DFT results

Calculations on the reaction Me-amd* → CH3CNCH3* + CH3N* on Al/Cu-terminated η2-CuAl(001) (axes b < c < a) (Me-amd: N,N'-dimethylacetamidinate) with rev-vdW-DF2 (remark: a much lower path may exist) yield a nitrogen-carbon distance in the activated complex (bond being broken) of 2.02 Å, an abs(ν_imag) at the TS, rigid slab of 264 1/cm, a Bader charge on the adsorbate in the transition state (net) of -1.98 e and a ZPE correction to E_a,fwd of -0.12 eV.